Simulation summary

crystal, system, functional, remark, "V_built-in (top-electrode minus bottom-electrode electron barrier, zero electric displacement) [V]"
short-circuited Ru(0001)/Hf0.5Zr0.5O2(111)/Ru(0001) capacitor with a polar Pca2_1 film, "6 cation planes thick, ordered alloy, hcp Ru strained to fit the film, abrupt single-domain model, polarization counted from cubic fluorite, with Mo in place of the metal of the electrode's first plane at its top interface", r2SCAN+rVV10, "not checked against measurements; such voltages were far off in lab checks, mostly with the wrong sign", -0.62
wurtzite Al0.67Sc0.33N(0001) film sandwiched between Ti-terminated TiN(111) electrodes under short-circuit conditions, "8 cation planes thick, ordered alloy with zigzag chains of the rarer cation, rock-salt TiN strained to fit the film, abrupt single-domain model, with W in place of the metal of the electrode's first plane at its top interface", RPBE on r2SCAN+rVV10 geometries, "not checked against measurements; the electrode is strained by up to 5.6%; an electrode reconstructed; such voltages were far off in lab checks, mostly with the wrong sign", -0.10